Computed values

monoclinic CeF6V (#12) | r²SCAN+U (remark: the magnetic order is undecided) | largest atomic moment: 1.54 μB | magnetisation: 0.24 T
tetragonal In2MnV (#127) | r²SCAN | largest atomic moment: 4.10 μB | magnetisation: 0.00 T | size of the spin polarisation at Fermi level: 0.00 % | lead of parallel spins over the best other order: -200 meV per magnetic atom